Computed values

When the reaction SiH3CH3* → SiH2CH3* + H* on Ni/Si-terminated NiSi(111) precovered with 1.9 (EtCp) per nm² (supercell area of 1.54 nm²) is calculated with RPBE//rev-vdW-DF2 (remark: no saddle was found on the path; it binds differently on the clean surface; the clean surface's cell may differ in width; the top lies below the separated reactants or products), the energy of the proposed path's top less that on the clean surface, both relative to the gas is -0.07 eV.
We ran RPBE//rev-vdW-DF2 on the Ir(acac)(CO)2* → Ir(CO)2* + acac* step on iridium (111) precovered with 11.2 Al per nm² (1.61 nm² cell, acac: acetylacetonate) (remark: the surface itself rearranges; the layer rearranges into a higher form than its reference, and a lower one may exist; the search may have missed a lower arrangement of the layer; no saddle was found on the path; it binds differently on the clean surface) and found that its energy of the proposed path's top less that on the clean surface, both relative to the gas is -2.24 eV.
We ran RPBE//rev-vdW-DF2 on the Ta(CH3)3Cl2* → Ta(CH3)3Cl* + Cl* elementary reaction on Si-terminated TaSi2 ((10-12) facet) with an Cl precoverage of 7.9 per nm² (supercell area of 1.53 nm²) (remark: the layer has a lower arrangement that the search missed; the surface itself rearranges; counts from the reactant's rearranged layer; the top may be too high, as its layer is in a higher form than the reactant's; may include a further rebuilding of the surface; no saddle was found on the path; it binds differently on the clean surface) and found that its energy of the proposed path's top less that on the clean surface, both relative to the gas is 1.03 eV.